Simulation summary

Formula; Symmetry; Method; Result
BaPt2Sb2; C2/m; r²SCAN+rVV10; states at Fermi level with spin-orbit coupling 0.49 per eV per atom
Ca2SnBi5; Cmmm; r²SCAN+rVV10; states at Fermi level with spin-orbit coupling 0.58 per eV per atom
V2WZn intermetallic; P4/mmm, #123; DFT (r2SCAN); "states at Fermi level with spin-orbit coupling 0.25 per eV per atom; cohesive energy with spin-orbit coupling 4.61 eV/atom"
Mg4IrPt2; R-3m; DFT (r2SCAN); "states at Fermi level with spin-orbit coupling 0.29 per eV per atom; cohesive energy with spin-orbit coupling 3.95 eV/atom"
La2Au3 intermetallic; R-3m, #166; DFT (r2SCAN); states at Fermi level with spin-orbit coupling 0.87 per eV per atom
strontium platinum germanide Sr2Pt6Ge3; P-62m, #189; DFT (r2SCAN); states at Fermi level with spin-orbit coupling 0.38 per eV per atom
Ca3SbP; Pmma; r²SCAN+rVV10; states at Fermi level with spin-orbit coupling 0.02 per eV per atom
europium platinum germanide EuPtGe3; I4mm, #107; DFT (r2SCAN); states at Fermi level with spin-orbit coupling 0.42 per eV per atom
LaAu3Ga4 intermetallic; P4/mmm, #123; DFT (r2SCAN); states at Fermi level with spin-orbit coupling 0.43 per eV per atom
titanium rhodium antimonide Ti6RhSb2; P-62m, #189; DFT (r2SCAN); states at Fermi level with spin-orbit coupling 0.73 per eV per atom
Ag4AuZn3 intermetallic; Pmm2, #25; DFT (r2SCAN); states at Fermi level with spin-orbit coupling 0.25 per eV per atom
HfZr2NbN; P4/mmm; DFT (r2SCAN); "states at Fermi level with spin-orbit coupling 0.57 per eV per atom; cohesive energy with spin-orbit coupling 6.43 eV/atom"
Ca2RhAu3Ga4 intermetallic; P-4m2, #115; DFT (r2SCAN); states at Fermi level with spin-orbit coupling 0.34 per eV per atom
Hf3RhSi3; Cmcm; DFT (r2SCAN); "states at Fermi level with spin-orbit coupling 0.25 per eV per atom; cohesive energy with spin-orbit coupling 6.30 eV/atom"
CeAgPb intermetallic; P63mc, #186; DFT (r2SCAN); states at Fermi level with spin-orbit coupling 0.05 per eV per atom
AgBi; P21/m; r²SCAN+rVV10; states at Fermi level with spin-orbit coupling 0.48 per eV per atom